DFT results

In<sub>5</sub>Ga<sub>3</sub>P<sub>3</sub>As<sub>5</sub> (No. 25) by HSE06 → calculated widest band gap in the vicinity of the Fermi level 0.847 eV, calculated energy gap between occupied and unoccupied states 0.847 eV